DFT results

PBEsol gives CoPdNi4 [Cm] a mean density of states in a window of roughly ±0.4 eV centred on EF of 1.309 states/eV per atom, a spin polarization P close to the Fermi level of -68.28 % and a largest on-site spin moment of 1.842 μB.

r2SCAN predicts that a V(Ni)^0 center (13-fold site) in tetragonal Ni6In2N [P4/mmm, tetragonal] (periodic cell with 36 atoms) has a mean density of states in a window of roughly ±0.4 eV centred on EF of 0.725 states/eV per atom.

PBEsol gives a V(Mn)^0 center in cubic Cs2TlMnCl6 [Fm-3m, cubic] (periodic cell with 40 atoms) a mean density of states in a window of roughly ±0.4 eV centred on EF of 0.127 states/eV per atom, a spin polarization P close to the Fermi level of 11.92 %, a total magnetic moment per cell of 14.56 μB and a largest on-site spin moment of 4.088 μB.

PBEsol predicts that a C(i)^0 center in rhombohedral Hf2AsP [R3m, rhombohedral] (periodic cell with 52 atoms) has a mean density of states in a window of roughly ±0.4 eV centred on EF of 0.217 states/eV per atom.

AM05 predicts that Ni substituting for Si (next to 3 Ru, 4 Sc and 2 Ti) in Sc2TiRu3Si3 [Cm] (1 in 9) (remark: doubtful: the average over energy may be far from the value at the Fermi level itself, and can even change the other way) has a mean density of states in a window of roughly ±0.4 eV centred on EF of 0.415 states/eV per atom.

vdW-DF2 predicts that a S(F) center (site 2 of 3) in orthorhombic Ba2F5 [Ibam, orthorhombic] (sublattice concentration 1/20) (remark: doubtful: the average over energy may be far from the value at the Fermi level itself, and can even change the other way) has a mean density of states in a window of roughly ±0.4 eV centred on EF of 0.166 states/eV per atom.

r2SCAN predicts that a neutral Au-on-Sn antisite (site 1 of 3) in Au4Ga3Sn3 [P3m1] (40-atom cell) has a mean density of states in a window of roughly ±0.4 eV centred on EF of 0.349 states/eV per atom.

HSE03 gives a V(Hf)^0 center in monoclinic HfPt7 [C2/m, monoclinic] (periodic cell with 32 atoms) a mean density of states in a window of roughly ±0.4 eV centred on EF of 0.710 states/eV per atom.